DFT results

When a (041)-oriented surface of (CO$_{2}$)(TeF$_{6}$)$_{2}$ (C2/m) is calculated with r²SCAN+rVV10, the surface energy σ is 0.12 J/m2. When a (111)-oriented surface of Pd$_{2}$In$_{3}$Sn (Pn$\bar{3}$m) is calculated with r2SCAN, the surface energy σ is 0.81 J/m2. We ran r²SCAN+rVV10 on a (103)-oriented surface of Be$_{2}$TeSe (I$\bar{4}$2d) and found that its surface energy σ is 0.80 J/m2. We ran r²SCAN+rVV10 on a (0001)-oriented surface of SbTe$_{3}$ (P$\bar{3}$m1) and found that its surface energy σ is 0.19 J/m2. We ran r2SCAN on a (001)-oriented surface of Pd$_{2}$Hg$_{2}$Al (I4/mmm) and found that its surface energy σ is 0.57 J/m2. When a (100)-oriented surface of Mg$_{2}$ZrO$_{4}$ (C2/m) is calculated with r2SCAN, the surface energy σ is 0.80 J/m2. When a (0001)-oriented surface of ilmenite sodium bismuthate(V) is calculated with r2SCAN, the surface energy σ is 0.33 J/m2. When the (010) surface of VO(AsO4) (Cc) is calculated with r2SCAN, the surface energy σ is 0.83 J/m2. We ran r2SCAN on a (112)-oriented surface of MoZn$_{4}$In$_{8}$Sn$_{3}$P$_{16}$ (P$\bar{4}$m2) and found that its surface energy σ is 0.77 J/m2. We ran PBEsol on a (001)-oriented surface of Ti$_{2}$Al$_{5}$Ge (Cmmm) and found that its surface energy σ is 1.65 J/m2. When a (113)-oriented surface of LiHfRh$_{4}$Ga$_{2}$ (P4/mmm) is calculated with r2SCAN, the surface energy σ is 1.95 J/m2. When a (130)-oriented surface of Li$_{3}$In$_{3}$SiTe$_{4}$Se$_{4}$ (Pc) is calculated with r²SCAN+rVV10 (remark: may be polar), the surface energy σ is 0.46 J/m2.